[revPBE0] Sc2GaAl5N8 (Cm), neutral Al vacancy (site 3 of 4), 32-atom cell (remark: doubtful): computed width of the largest electronic gap close to EF = 2.213 eV
[r2SCAN meta-GGA] tetragonal Mg₃YPd₄ (#123), substitutional Lu impurity at the Y site (Lu_Y), 1 in every 4 substituted: near-Fermi-level density of states (DOS, window half-width ≈ 0.4 eV) = 0.377 states/eV per atom
[r2SCAN meta-GGA] NiAu (P4/nmm), (110) surface, 8.0 Å film: WF = 4.90 eV
[MACE-MPA-0 (machine-learned potential)] ZrPt4Hg3Au (Fmm2) (remark: doubtful: it relaxed to a cell whose proportions differ from the given one's by over 8%): G_VRH = 23.97 GPa, E_Hill = 68.19 GPa, frequency of the highest optical mode at Γ in the computed cell = 166.4 cm⁻¹, formation energy referenced to the I4/mmm phases of ZrPt₄Au₄ and ZrPt₄Hg₄ = -8.766 meV per atom, isotropic Poisson ratio (VRH) = 0.422, isotropic aggregate VP = 3.229 km/s
[r2SCAN meta-GGA] tetragonal NiAu₂ (#139), substitutional Pt impurity at the Au site (Pt_Au), 1 in every 18 substituted: lattice parameter a = 2.873 Å, cell parameter along the c axis = 11.01 Å, mean distance between the dopant and its 12 nearest neighbours = 2.798 Å, ΔV/V (per-atom volumes) = 0.041 %
[HSE06 hybrid DFT] Al8PAs5Sb2 (Pm), neutral Al vacancy (site 6 of 8), 64-atom cell: computed width of the largest electronic gap close to EF = 1.123 eV, computed energy gap between occupied and unoccupied states = 0.000 eV
[HSE06 hybrid DFT] hexagonal TiZn₃ (#194), (0001) slab, t_film = 8.5 Å: WF = 3.87 eV
[r2SCAN meta-GGA] orthorhombic CoNiAs (#62): near-Fermi-level density of states (DOS, window half-width ≈ 0.4 eV) = 0.574 states/eV per atom
[DFT (PBEsol)] tetragonal V₃Au₂ (#139): near-Fermi-level density of states (DOS, window half-width ≈ 0.4 eV) = 0.787 states/eV per atom
[r2SCAN meta-GGA] cubic Sc₄Ge₃ (#220), substitutional Sn impurity at the Ge site (Sn_Ge), 16.7% Sn doping: near-Fermi-level density of states (DOS, window half-width ≈ 0.4 eV) = 0.477 states/eV per atom
[r2SCAN meta-GGA] monoclinic Y₄Ir₄Ga (#12), neutral missing Y atom (v_Y) (6-fold site), supercell of 27 atoms: average outward relaxation of the first-neighbor shell around the defect = 0.076 Å, maximum atomic displacement in the host lattice = 0.159 Å
[DFT-LDA] hexagonal Ba₃ZrRu₂O₉ (#194), substitutional Sn impurity at the Ru site (Sn_Ru), 1 in every 4 substituted (remark: doubtful: it includes the strain energy of another functional's geometry): substitution energy = -1.00 eV
[HSE06 hybrid DFT] t-zirconia: computed width of the largest electronic gap close to EF = 5.724 eV, computed energy gap between occupied and unoccupied states = 5.724 eV [experimental value: band gap = 5.8 eV (tetragonal)]
[r2SCAN+SOC] orthorhombic Ga₃NAsSb (#44), (100) slab, t_film = 3.7 Å (remark: doubtful: it includes the strain energy of another functional's geometry): specific surface energy = 0.39 J/m^2
[HSE12] tetragonal Pb₅Se₂Te₃ (#139), (100) slab, t_film = 8.9 Å: electron affinity = 3.64 eV
[GAM] hexagonal CaVGe₃ (#194): computed band gap = 0.00 eV
[r2SCAN meta-GGA] tetragonal YZnGa₃ (#107), (100) slab, t_film = 8.3 Å: near-Fermi-level density of states (DOS, window half-width ≈ 0.2 eV) = 0.285 states/eV per atom
[HSE06 hybrid DFT] monoclinic CaSn₃GeO₉ (#5): formation energy referenced to the C2 phases of CaGe₄O₉ and CaSn₄O₉ = 63.22 meV per atom
[sX-LDA] tetragonal In₂GeS (#122), (110) slab, t_film = 4.2 Å: computed direct band gap = 1.777 eV
[r2SCAN meta-GGA] monoclinic In₃GaSeS₃ (#6), substitutional Pb impurity at the In site (Pb_In) (next to 1 In and 3 S), 1 in every 12 substituted: lattice parameter a = 4.712 Å, unit-cell edge length b = 3.933 Å, cell parameter along the c axis = 10.69 Å, mean distance between the dopant and its 4 nearest neighbours = 2.785 Å, ΔV/V (per-atom volumes) = 0.150 %
[r2SCAN meta-GGA] monoclinic Nb₂S (#12), (100) slab, t_film = 13.6 Å: specific surface energy = 1.08 J/m^2
[HSE06 hybrid DFT] rhombohedral Au₃Sb₂ (#166), substitutional Ga impurity at the Sb site (Ga_Sb), 1 in every 14 substituted: substitution energy = -0.19 eV
[HSE06 hybrid DFT] VW3 (Fm-3m), (110) surface, 8.8 Å film: computed band gap = 0.00 eV
[HSE06 hybrid DFT] Zr2CuSi4 (Cmcm), (001) surface, 3.7 Å film: computed band gap = 0.00 eV
[r2SCAN meta-GGA] monoclinic Zr₂Te (#12): lattice parameter a = 15.45 Å, unit-cell edge length b = 3.847 Å, cell parameter along the c axis = 10.18 Å
[DFT (PBEsol)] orthorhombic Ni₆GaAl₅ (#65): E_form = -0.63 eV per atom
[r2SCAN+rVV10] monoclinic AsP₅ (#8), ultrathin sheet, 1L: harmonic average of the effective mass of holes over crystal directions = 0.261 mₑ
[MACE-MPA-0 (machine-learned potential)] rhombohedral Sn₃Ge₄SeTe₆ (#160), substitutional As impurity at the Se site (As_Se), 1 in every 4 substituted: substitution energy = 0.86 eV
[MS0] fluorite-type platinum dialuminide (#225), substitutional Li impurity at the Pt site (Li_Pt), 1 in every 16 substituted: near-Fermi-level density of states (DOS, window half-width ≈ 0.4 eV) = 0.362 states/eV per atom
[HSE06+D3(BJ)] trigonal Pt₅S₃Se₆Te (#156), neutral Li interstitial (Liᵢ), 45 atoms per supercell, pure elements as reference (remark: doubtful: it includes the strain energy of another functional's geometry): defect formation enthalpy ΔHf = -1.54 eV
[r2SCAN+D3(BJ)] HfRhAs (Pnma), neutral B interstitial, 24-atom cell, from the pure elements: defect formation enthalpy ΔHf = 2.82 eV
[HSE06 hybrid DFT] tetragonal Ag₂TlAlS₄ (#82), substitutional Pb impurity at the Ag site (Pb_Ag) (site 1 of 2), 1 in every 8 substituted (remark: doubtful): computed width of the largest electronic gap close to EF = 1.167 eV